gaseous V(SiH3)Cl3, name: trichloro(silyl)vanadium by binary-encounter-Bethe (BEB) theory on Hartree-Fock orbitals with an ωB97M-V threshold (remark: not checked against measurements; Hartree-Fock's electronic state may differ from DFT's) => electron-impact total ionization cross section (TICS) at 70 eV 15.8 Å², electron-impact total ionization cross section (TICS) at 100 eV 15.3 Å², electron-impact total ionization cross section (TICS) at 200 eV 12.0 Å², electron-impact total ionization cross section (TICS) at 500 eV 6.97 Å², electron-impact total ionization cross section (TICS) at 1000 eV 4.21 Å²
gaseous TaCl4(dmp), name: tetrachloro(3-dimethylaminopropyl)tantalum by binary-encounter-Bethe (BEB) theory on Hartree-Fock orbitals with an ωB97M-V threshold (remark: not checked against measurements; Hartree-Fock's electronic state may differ from DFT's) => electron-impact total ionization cross section (TICS) at 70 eV 30.3 Å², electron-impact total ionization cross section (TICS) at 100 eV 29.5 Å², electron-impact total ionization cross section (TICS) at 200 eV 23.4 Å², electron-impact total ionization cross section (TICS) at 500 eV 13.6 Å², electron-impact total ionization cross section (TICS) at 1000 eV 8.25 Å²
gaseous ZnEt2(thf), name: diethyl(tetrahydrofuran)zinc by binary-encounter-Bethe (BEB) theory on Hartree-Fock orbitals with an ωB97M-V threshold (remark: not checked against measurements) => electron-impact total ionization cross section (TICS) at 70 eV 25.3 Å², electron-impact total ionization cross section (TICS) at 100 eV 24.9 Å², electron-impact total ionization cross section (TICS) at 200 eV 20.3 Å², electron-impact total ionization cross section (TICS) at 500 eV 12.3 Å², electron-impact total ionization cross section (TICS) at 1000 eV 7.60 Å²
gaseous IrS, name: iridium monosulfide by binary-encounter-Bethe (BEB) theory on Hartree-Fock orbitals with an ωB97M-V threshold (remark: not checked against measurements; Hartree-Fock's electronic state may differ from DFT's) => electron-impact total ionization cross section (TICS) at 70 eV 9.68 Å², electron-impact total ionization cross section (TICS) at 100 eV 9.20 Å², electron-impact total ionization cross section (TICS) at 200 eV 7.14 Å², electron-impact total ionization cross section (TICS) at 500 eV 4.15 Å², electron-impact total ionization cross section (TICS) at 1000 eV 2.51 Å²
gaseous SnS, name: tin monosulfide by binary-encounter-Bethe (BEB) theory on Hartree-Fock orbitals with an ωB97M-V threshold (remark: not checked against measurements) => electron-impact total ionization cross section (TICS) at 70 eV 8.78 Å², electron-impact total ionization cross section (TICS) at 100 eV 7.86 Å², electron-impact total ionization cross section (TICS) at 200 eV 5.55 Å², electron-impact total ionization cross section (TICS) at 500 eV 2.98 Å², electron-impact total ionization cross section (TICS) at 1000 eV 1.74 Å²
gaseous CHI3, name: triiodomethane by binary-encounter-Bethe (BEB) theory on Hartree-Fock orbitals with an ωB97M-V threshold (remark: not checked against measurements) => electron-impact total ionization cross section (TICS) at 70 eV 17.2 Å², electron-impact total ionization cross section (TICS) at 100 eV 15.8 Å², electron-impact total ionization cross section (TICS) at 200 eV 11.5 Å², electron-impact total ionization cross section (TICS) at 500 eV 6.33 Å², electron-impact total ionization cross section (TICS) at 1000 eV 3.73 Å²
gaseous ZnMe2(PMe3), name: dimethyl(trimethylphosphine)zinc by binary-encounter-Bethe (BEB) theory on Hartree-Fock orbitals with an ωB97M-V threshold (remark: not checked against measurements) => electron-impact total ionization cross section (TICS) at 70 eV 21.4 Å², electron-impact total ionization cross section (TICS) at 100 eV 20.8 Å², electron-impact total ionization cross section (TICS) at 200 eV 16.6 Å², electron-impact total ionization cross section (TICS) at 500 eV 9.92 Å², electron-impact total ionization cross section (TICS) at 1000 eV 6.11 Å²
gaseous GaCl(OiPr), name: chloro(isopropoxo)gallium by binary-encounter-Bethe (BEB) theory on Hartree-Fock orbitals with an ωB97M-V threshold (remark: not checked against measurements) => electron-impact total ionization cross section (TICS) at 70 eV 14.9 Å², electron-impact total ionization cross section (TICS) at 100 eV 14.7 Å², electron-impact total ionization cross section (TICS) at 200 eV 11.9 Å², electron-impact total ionization cross section (TICS) at 500 eV 7.24 Å², electron-impact total ionization cross section (TICS) at 1000 eV 4.48 Å²
gaseous Sb(SiH3)3, name: tris(silyl)antimony by binary-encounter-Bethe (BEB) theory on Hartree-Fock orbitals with an ωB97M-V threshold (remark: not checked against measurements) => electron-impact total ionization cross section (TICS) at 70 eV 17.8 Å², electron-impact total ionization cross section (TICS) at 100 eV 16.2 Å², electron-impact total ionization cross section (TICS) at 200 eV 11.8 Å², electron-impact total ionization cross section (TICS) at 500 eV 6.43 Å², electron-impact total ionization cross section (TICS) at 1000 eV 3.78 Å²
gaseous ReOCl3, name: trichlorooxorhenium by binary-encounter-Bethe (BEB) theory on Hartree-Fock orbitals with an ωB97M-V threshold (remark: not checked against measurements; Hartree-Fock's electronic state may differ from DFT's) => electron-impact total ionization cross section (TICS) at 70 eV 13.8 Å², electron-impact total ionization cross section (TICS) at 100 eV 13.6 Å², electron-impact total ionization cross section (TICS) at 200 eV 11.0 Å², electron-impact total ionization cross section (TICS) at 500 eV 6.53 Å², electron-impact total ionization cross section (TICS) at 1000 eV 3.98 Å²
gaseous SnH(vinyl), name: hydrido(vinyl)tin by binary-encounter-Bethe (BEB) theory on Hartree-Fock orbitals with an ωB97M-V threshold (remark: not checked against measurements) => electron-impact total ionization cross section (TICS) at 70 eV 9.85 Å², electron-impact total ionization cross section (TICS) at 100 eV 9.14 Å², electron-impact total ionization cross section (TICS) at 200 eV 6.79 Å², electron-impact total ionization cross section (TICS) at 500 eV 3.79 Å², electron-impact total ionization cross section (TICS) at 1000 eV 2.25 Å²
gaseous SiF2(NEtMe), name: (ethylmethylamido)difluorosilicon by binary-encounter-Bethe (BEB) theory on Hartree-Fock orbitals with an ωB97M-V threshold (remark: not checked against measurements) => electron-impact total ionization cross section (TICS) at 70 eV 13.6 Å², electron-impact total ionization cross section (TICS) at 100 eV 13.7 Å², electron-impact total ionization cross section (TICS) at 200 eV 11.4 Å², electron-impact total ionization cross section (TICS) at 500 eV 6.99 Å², electron-impact total ionization cross section (TICS) at 1000 eV 4.31 Å²
gaseous SbCl4, name: antimony tetrachloride by binary-encounter-Bethe (BEB) theory on Hartree-Fock orbitals with an ωB97M-V threshold (remark: not checked against measurements) => electron-impact total ionization cross section (TICS) at 70 eV 15.5 Å², electron-impact total ionization cross section (TICS) at 100 eV 14.8 Å², electron-impact total ionization cross section (TICS) at 200 eV 11.4 Å², electron-impact total ionization cross section (TICS) at 500 eV 6.50 Å², electron-impact total ionization cross section (TICS) at 1000 eV 3.89 Å²
gaseous Ga(SMe)3, name: tris(methanethiolato)gallium by binary-encounter-Bethe (BEB) theory on Hartree-Fock orbitals with an ωB97M-V threshold (remark: not checked against measurements) => electron-impact total ionization cross section (TICS) at 70 eV 22.5 Å², electron-impact total ionization cross section (TICS) at 100 eV 21.4 Å², electron-impact total ionization cross section (TICS) at 200 eV 16.5 Å², electron-impact total ionization cross section (TICS) at 500 eV 9.61 Å², electron-impact total ionization cross section (TICS) at 1000 eV 5.84 Å²
gaseous PFBr, name: bromofluorophosphorus by binary-encounter-Bethe (BEB) theory on Hartree-Fock orbitals with an ωB97M-V threshold (remark: not checked against measurements) => electron-impact total ionization cross section (TICS) at 70 eV 7.78 Å², electron-impact total ionization cross section (TICS) at 100 eV 7.50 Å², electron-impact total ionization cross section (TICS) at 200 eV 5.90 Å², electron-impact total ionization cross section (TICS) at 500 eV 3.46 Å², electron-impact total ionization cross section (TICS) at 1000 eV 2.09 Å²
gaseous TeS2, name: tellurium disulfide by binary-encounter-Bethe (BEB) theory on Hartree-Fock orbitals with an ωB97M-V threshold (remark: not checked against measurements) => electron-impact total ionization cross section (TICS) at 70 eV 11.8 Å², electron-impact total ionization cross section (TICS) at 100 eV 10.8 Å², electron-impact total ionization cross section (TICS) at 200 eV 7.93 Å², electron-impact total ionization cross section (TICS) at 500 eV 4.37 Å², electron-impact total ionization cross section (TICS) at 1000 eV 2.58 Å²